At the r²SCAN+rVV10 level, the reaction Si-N + HF → Si-F + H-N of one molecule with one Si-N bond in amorphous SiOCN with 11% H (modelled as Si40O40N18C10H14) (at one 1.73 Å bond picked for a low transition state, with the attacked Si bonded to 3 O and 1 N, and the leaving N to 1 H and 2 Si at angles of 116° and 116° to the bond) (remark: the glass is a bond-switching model; the highest of 2 saddles) shows a ΔE_ZPE at the TS (vs. free gas + empty glass) of 0.11 eV.
According to r²SCAN+rVV10, the reaction Si-CH3 + H2 → Si-H + CH4 of one molecule with one Si-CH3 bond in amorphous hydrogenated silicon carbide (a-SiC:H) containing 42 at.% hydrogen (Si₄₀C₄₄H₆₀ model) (one representative site: d(Si–C) = 1.88 Å, attacked Si neighbors 4 C, leaving C neighbors 3 H + 1 Si, ∠Si–C–X = 106°, 108°, 120° from this bond) (remark: the glass is a bond-switching model; other bonds change too) has a ΔE_ZPE at the TS (vs. free gas + empty glass) of 0.11 eV.
At the r²SCAN+rVV10 level, the etch step (*Si)SiI3 + I(g) → *Si• + SiI4(g) (I• breaking the last Si-Si back bond) on Si(111), with one H on each top Si atom (1.15 nm² cell) (remark: its electronic state is in doubt; without the halogen atom's spin-orbit coupling) shows a ZPE(TS) − ZPE(separated reactants) of -0.03 eV.
According to r²SCAN+rVV10, the reaction N-H* + HfI4 → N-HfI3* + HI (first ligand exchange) on β-Si₃N₄(0001) terminated with 6.0 NH₂ and 6.0 NH groups per nm² (1.50 nm² simulation cell) has a zero-point correction to ETS, with the separated reactants as the zero of energy of 0.00 eV and a ZPE(separated products) − ZPE(separated reactants) of -0.19 eV.